Computed values

tetragonal Hf₀.₅Zr₀.₅O₂ (P42/nmc), in-plane cell vectors of the polar phase's (101) plane scaled by -1% biaxial strain, own orientation of lowest energy, one special quasi-random Hf₁₆Zr₁₆O₆₄ cell by LDA (remark: the same calculation in r2SCAN+rVV10 missed its lab check) -> mean static permittivity (at fixed strain) 41.2, static permittivity normal to the film (at fixed strain, with its fourfold axis at about 45° to the film's normal) 38.1, lowest principal static permittivity (at fixed strain) 19.1, middle principal static permittivity (at fixed strain) 49.5, highest principal static permittivity (at fixed strain) 54.9
single Zn atom adsorbed on the bare (1̄11) surface of monoclinic HfO₂, no chemical reaction with the support by r2SCAN+rVV10 (remark: this method missed its lab check) -> binding energy against the free atom (positive if bound) 0.54 eV
Mo(CH3C(O)CHC(CH2)O)(acac) adsorbed on Mo(321), acac: acetylacetonate by r2SCAN+rVV10//rev-vdW-DF2 (remark: the same calculation in rev-vdW-DF2 missed its lab check) -> formation energy (against Mo(s), CH4(g), H2O(g) and H2(g)) 5.85 eV
the gas-phase dissociative ionization e⁻ + TiF2Cl → TiFCl + F⁺ + 2 e⁻ by PBE0-D3(BJ)//ωB97X-D3(BJ) (remark: not checked against measurements) -> thermochemical threshold energy at 0 K 23.55 eV
β-Si₃N₄(0001) functionalized with 6.0 NH₂ and 6.0 NH per square nanometer, reaction N-H* + SiMe3(NHSiMe3) → N-SiMe2(NHSiMe3)* + CH4 (first ligand exchange), slab area 1.50 nm² per cell by transition-state theory on HSE06-D3(BJ)//r2SCAN+rVV10 (remark: r2SCAN+rVV10 missed its lab check on barriers) -> log10 of the rate constant of crossing the barrier in s⁻¹ (from the adsorbed state, 100 °C) -18.7, log10 of the rate constant of crossing the barrier in s⁻¹ (from the adsorbed state, 200 °C) -12.4, log10 of the rate constant of crossing the barrier in s⁻¹ (from the adsorbed state, 300 °C) -8.2, log10 of the rate constant of crossing the barrier in s⁻¹ (from the adsorbed state, 400 °C) -5.3
layered hexagonal (held flat) Al0.67Sc0.33N with Ca on 6.25% of the cation sites and compensating vacancies on 2.08% of the N sites, stress-free, one quasi-random Al29Sc16Ca3N47 cell by r2SCAN+rVV10 -> effective coordination number of Al 4.4, mean bond length of Al 1.974 Å, effective coordination number of Sc 4.7, mean bond length of Sc 2.116 Å, effective coordination number of Ca 4.4, mean bond length of Ca 2.275 Å
amorphous InGaZnO₄, Ga atom (neighbours O at 1.80, 1.87, 1.87 and 1.90 Å; nearest metal In at 3.03 Å; 4.41 Å from the defect) at an O vacancy (charge +1; the missing O was bonded to 2 Ga and 1 Zn; nearest metals Ga at 1.1 Å, Zn at 2.1 Å, Ga at 2.8 Å, Ga at 3.0 Å and Ga at 3.2 Å) by r²SCAN (remark: not checked against measurements; a learned potential made the glass; this method's Ga and In couplings were 30 to 70% too small in two measured radicals; the isotropic part lacks core polarization; this form is never the stable one in HSE06) -> isotropic ⁶⁹Ga hyperfine coupling 58.4 MHz, principal ⁶⁹Ga hyperfine value (smallest in size) 55.8 MHz, principal ⁶⁹Ga hyperfine value (middle in size) 56.0 MHz, principal ⁶⁹Ga hyperfine value (largest in size) 63.5 MHz
gas-phase dissociative electron attachment e⁻ + PPhCl2 → PPhCl⁻ + Cl by B2GP-PLYP-D3(BJ)//ωB97X-D3(BJ) (remark: not checked against measurements) -> thermochemical threshold energy at 0 K 1.60 eV